We ran LDA on r2SCAN+rVV10 geometries on an unsupported 8-cation-layer (110) slab cleaved from ferroelectric o-ZrO2 (Pca21) (polar axis c, with 1 × (3 O replaced by 2 N) on each face per 37 Å² cell) (remark: not checked against measurements) and found that its γ_surf (mean of both faces, relative to the crystal and free NH3 and H2O at 0 K) is 3.69 J/m2, its ΔE vs. bulk m-phase (P21/c) and free NH3 and H2O at 0 K is 1111.0 meV per cation, its energy of the uncleaved crystal above the bulk monoclinic phase (space group P21/c) is 40.1 meV per cation, its formation energy from the clean slab per 2 N substituted for 3 O (NH3 consumed, H2O released, negative if exothermic) is 4.571 eV and its magnitude of the vacuum potential step across the slab is 0.01 eV. We ran PBE0-D3(BJ) on gaseous Ru(nacnac)2 (nacnac: N,N'-dimethyl-2,4-pentanediiminato) (remark: a ground state's spin is unsure) and found that its singlet → triplet spin-state energy ΔE is 24.0 kJ mol⁻¹. When an isolated pair of neutral Ca and Ir atoms (lowest electronic state found, head-on collision, by centre-of-mass energy) is calculated with scalar-relativistic PBE0 (remark: not checked against measurements), the turning-point distance for a collision energy of 300 eV is 0.846 Å, the turning-point distance for a collision energy of 1000 eV is 0.623 Å and the turning-point distance for a collision energy of 3000 eV is 0.442 Å. We ran r2SCAN on Cr on Ge's site in diamond-cubic Ge (space group Fd-3m) (charge -1, 3 unpaired electrons) and found that its nearest-neighbor Cr–Ge distance is 2.44 Å, its radial force constant of the shortest Cr–Ge pair is 7.7 eV/Å², its chromium–germanium separation for the 2nd through 4th closest neighboring germanium atoms is 2.44 Å and its Cr–Ge stretching force constant for the 2nd to 4th nearest Ge atoms is 7.0 eV/Å². When the reaction CH* → C* + H* on Si/Ti-terminated C54-TiSi2(131) (axes a < b < c) is calculated with harmonic transition-state theory on RPBE//rev-vdW-DF2, the log10 of the forward rate constant in s⁻¹ at 200 °C is -2.3, the log10 of the forward rate constant in s⁻¹ at 300 °C is 0.4 and the log10 of the forward rate constant in s⁻¹ at 400 °C is 2.3. When the process MoOBr2(g) + e⁻ → MoOBr(g) + Br⁺(g) + 2e⁻ is calculated with B2GP-PLYP-D3(BJ)//ωB97X-D3(BJ) (remark: not checked against measurements), the thermochemical onset at 0 K is 15.58 eV. We ran B2GP-PLYP-D3(BJ)//ωB97X-D3(BJ) on the gas-phase ion-pair formation e⁻ + ZnMe → Zn⁺ + CH3⁻ + e⁻ (remark: not checked against measurements) and found that its thermochemical onset at 0 K is 9.95 eV. We ran r2SCAN+rVV10 on anatase TiO2 with 3 Hf for Ti in 8 formula units (one quasi-random cell, stress-free, space group P2) (remark: not checked against measurements) and found that its relative contribution of O orbitals to the VB edge is 0.97 and its normalized projection of the CBM onto Ti atoms is 0.96. We ran r2SCAN+rVV10 on aniline adsorbed on Si0.5Ge0.5(100), with OH on each dimer's Si and H on its Ge, on alternate sides of the row (coverage 0.82 per nm², intact) (remark: not checked against measurements; one random arrangement of the alloy) and found that its E_slab+ads − E_slab − E_ads,free is -0.76 eV. When the gas-phase dissociative ionization e⁻ + Cu(acac)(NH3) → Cu(NH3)⁺ + acac + 2 e⁻ (acac: acetylacetonato) is calculated with r2SCAN-D4//ωB97X-D3(BJ) (remark: not checked against measurements), the thermochemical onset at 0 K is 10.15 eV. We ran r2SCAN on r2SCAN+rVV10 geometries on one H2O molecule in hybrid organosilica glass (SiCOH) with CH2 substituted for one in four bridging oxygens (simulation cell Si32C16O48H32) (at one cell's bottleneck, centred 1.75 Å from the nearest atom of the undisturbed glass, closest contact H to O 1.89 Å) (remark: not checked against measurements; the glass is a bond-switching model) and found that its energy barrier for permeation from the gas phase to the highest saddle point on the most favourable path through the glass is -0.03 eV and its migration barrier from the lowest-energy site to the highest saddle point on the most favorable path through the glass is 0.41 eV. When a C atom (bonded to H, O and 2 C) of gaseous isopropanol (iPrOH) (isolated molecule) is calculated with r2SCAN on r2SCAN+rVV10 geometries, the ground-state QTAIM charge of C is 0.55 e and the Bader charge on C in the core-hole state, including the charge of the hole is -0.59 e. When the displacement of 3 H2O from [Zr(OH)2(H2O)6]²⁺(aq) by C6H8O7(aq) to form [Zr(C6H6O7)(H2O)5]²⁺(aq) (ligand, in any protonation state: citrate) is calculated with PBE0-D3(BJ)/SMD//B3LYP-D4 with no outer waters (remark: not checked against measurements, and ωB97M-V/SMD's mean absolute error on binding constants is 8.1 log units), the logarithmic equilibrium constant log K at 25 °C is 12.3. We ran PBE0-D3(BJ) on the gas-phase reaction TiCl3(NMe2) → TiHCl3 + MeN=CH2 (remark: not checked against measurements) and found that its reaction enthalpy ΔHr at T = 298 K is 247.2 kJ mol⁻¹ and its ΔS(298 K, 1 bar) for the reaction is 163 J/(mol K). We ran harmonic transition-state theory on RPBE//rev-vdW-DF2 on the reaction RuO(chd)* → Ru(chd)* + O* on Ru(10-11) (chd: 1,3-cyclohexadiene) and found that its log10 of the forward rate constant in s⁻¹ at 200 °C is 11.8, its log10 of the forward rate constant in s⁻¹ at 300 °C is 12.1, its log10 of the forward rate constant in s⁻¹ at 400 °C is 12.3 and its log10 of the reverse rate constant in s⁻¹ at 300 °C, per site at unit coverages is 9.3. We ran r2SCAN on an O atom (bonded to 2 In and 1 Ga; 2.66 Å from the defect) at an O vacancy holding two H (charge 0; as two H on metals; the missing O was bonded to 2 In, 1 Ga and 1 Zn; nearest metals Ga at 2.2 Å, Zn at 2.2 Å, In at 2.2 Å, In at 2.3 Å and In at 3.6 Å) in amorphous oxide with a metal composition of In:Ga:Zn = 10:1:1 (remark: such values missed their lab check; a learned potential made the glass) and found that its C_Q(¹⁷O) is 5.38 MHz and its electric-field-gradient (EFG) asymmetry η is 0.30.